RS-DDH gives Lu2C3N6 (space group R-3c) (+0.8% uniaxial strain parallel to [1-100]) a calculated band gap of 6.31 eV.

DFT (PBEsol) gives orthorhombic IrV (uniaxial ε_[010] = +2.4%, ε_⊥ = 0) a calculated band gap of 0.00 eV.

B1WC gives AlScPAs (space group R3m) (biaxially strained by +0.5% in the (11-20) plane) a calculated band gap of 1.66 eV.

DFT (PBEsol) predicts that TiPbO3 (space group R3c) has a calculated band gap of 2.10 eV.